With SevenNet-l3i5 (machine-learned potential), we obtain for V6CrRu [Cmmm, No. 65] an atomic volume of 13.2 Å^3/atom. Calculations on NbIrSi [Pnma] with optB88-vdW yield an electronic DOS in a window of about ±0.4 eV centered on the Fermi energy of 0.399 states/eV per atom. Calculations on ZnGa2SnO6 [R3, No. 146] (ε_[11-20] = +3%, uniaxial) with r2SCAN yield a hole conductivity effective mass (directional harmonic mean) of 1.965 m0, an energy difference ΔE with respect to the unstrained lattice of 7.108 meV atom⁻¹ and a stress along the uniaxial loading direction (positive for tension) of 7.226 GPa. With LDA, we obtain for high-pressure clinoenstatite (magnesium metasilicate) [C2/c, No. 15] (+2% (100) biaxial strain) (remark: doubtful) a hole conductivity effective mass (directional harmonic mean) of 2.960 m0.